Calculated properties

Task: estimate the DFT-r2SCAN result for monoclinic AcGaN2 in P21/c.
Answer: volume per atom 16.3 Å3/atom

Q: What does r2SCAN+rVV10 give for HgCdSb2 in P212121?
A: The volume per atom is 29.0 Å3/atom.